At the HSE level, AlB₃P₂As₂ (P3m1) ((0001) plane strained biaxially by -1%) shows a lowest optical-branch frequency at the BZ center (negative for an imaginary mode) of 70.77 cm⁻¹.
According to PET-OMAD-S (machine-learned potential), ordered Si₀.₅Sn₀.₅ (P6̄m2) (under an applied pressure of 1 GPa) has a lowest optical-branch frequency at the BZ center (negative for an imaginary mode) of 44.61 cm⁻¹, a mean κ_lat (T = 300 K) of 32.34 W/m-K, a lattice thermal conductivity κ⊥ (normal to c) at 300 K of 34.29 W/m-K, a c-axis lattice thermal conductivity at 300 K of 28.45 W/m-K and a mean phonon thermal conductivity κph at 300 K, excluding phonon-isotope scattering of 36.44 W/m-K.
At the MACE-MPA-0 (machine-learned potential) level, Ti4Ta4SiGe3 (Amm2) (+1.2% biaxial strain in the (100) plane) shows a lowest optical-branch frequency at the BZ center (negative for an imaginary mode) of -51.18 cm⁻¹.
At the PET-OMat-S (machine-learned potential) level, Fe₂CrCSn (P4/mmm) (+1.5% [001] uniaxial strain) shows a lowest optical-branch frequency at the BZ center (negative for an imaginary mode) of 99.36 cm⁻¹.
According to HSE, AsCrF₆ (R3̄) has a lowest optical-branch frequency at the BZ center (negative for an imaginary mode) of 81.12 cm⁻¹.
At the r²SCAN level, MgLaNi₂P₂ (P3̄m1) ((112̄0) plane strained biaxially by -1.5%) shows a lowest optical-branch frequency at the BZ center (negative for an imaginary mode) of 118.0 cm⁻¹.
According to PET-OMAD-S (machine-learned potential), ordered Si₀.₅Ge₀.₅ (Fmmm) has a lowest optical-branch frequency at the BZ center (negative for an imaginary mode) of 108.3 cm⁻¹.
At the r²SCAN level, aluminum antimonide (P6₃/mmc) ((0001) plane strained biaxially by -2%) shows a lowest optical-branch frequency at the BZ center (negative for an imaginary mode) of 105.7 cm⁻¹.
According to r²SCAN, Cd₂OSe (P3m1) (under an applied pressure of 1 GPa) has a lowest optical-branch frequency at the BZ center (negative for an imaginary mode) of 31.90 cm⁻¹.
According to SevenNet-0 (machine-learned potential), CdNiC₂O₆ (R3̄) has a lowest optical-branch frequency at the BZ center (negative for an imaginary mode) of 119.6 cm⁻¹.
At the HSE level, Y₃Zn₂Si (P4/mmm) shows a lowest optical-branch frequency at the BZ center (negative for an imaginary mode) of 67.23 cm⁻¹.
At the EAM (force field) level, WAl₃ (Pm3̄m) shows a lowest optical-branch frequency at the BZ center (negative for an imaginary mode) of 135.8 cm⁻¹.
According to GFN1-xTB (tight binding), TiSi₃C₄ (P3m1) has a lowest optical-branch frequency at the BZ center (negative for an imaginary mode) of 107.9 cm⁻¹.
At the AM05 level, NiCu₂ (I4/mmm) shows a lowest optical-branch frequency at the BZ center (negative for an imaginary mode) of 168.5 cm⁻¹.
At the MACE-MPA-0 (machine-learned potential) level, Zr₂Se (P6₃/mmc) shows a lowest optical-branch frequency at the BZ center (negative for an imaginary mode) of 68.67 cm⁻¹.
At the PET-OMat-S (machine-learned potential) level, Sc₂AgGa₃ (Pmm2) (under an applied pressure of 4 GPa) shows a lowest optical-branch frequency at the BZ center (negative for an imaginary mode) of 73.55 cm⁻¹.
According to r²SCAN, ordered K₁.₅Rb₀.₅AgBi (Pm) has a lowest optical-branch frequency at the BZ center (negative for an imaginary mode) of 37.61 cm⁻¹.
At the SevenNet-l3i5 (machine-learned potential) level, CoBi2O6 (P-31m) (+2.4% uniaxial strain along [0001]) shows a lowest optical-branch frequency at the BZ center (negative for an imaginary mode) of 42.21 cm⁻¹.
At the GGA-PBEsol level, Ca₅Pd (P6̄2m) shows a lowest optical-branch frequency at the BZ center (negative for an imaginary mode) of -41.04 cm⁻¹.
According to GGA-PBEsol, In₂PdNi (P4/mmm) (under +4.5% shear between [001] and [100]) has a lowest optical-branch frequency at the BZ center (negative for an imaginary mode) of 44.59 cm⁻¹.
At the MACE-MPA-0 (machine-learned potential) level, InCu (P6₃/mmc) shows a lowest optical-branch frequency at the BZ center (negative for an imaginary mode) of 91.14 cm⁻¹.
At the SevenNet-l3i5 (machine-learned potential) level, KMg2Cd2As3 (R-3m) shows a lowest optical-branch frequency at the BZ center (negative for an imaginary mode) of 37.09 cm⁻¹.
At the GGA-PBEsol level, TaRu₃ (P6₃/mmc) shows a lowest optical-branch frequency at the BZ center (negative for an imaginary mode) of 50.27 cm⁻¹.
According to GGA-PBEsol, CdBi₂Te₂Se₂ (C2) (fixed CdIn₂Te₂Se₂ cell) has a lowest optical-branch frequency at the BZ center (negative for an imaginary mode) of -27.58 cm⁻¹.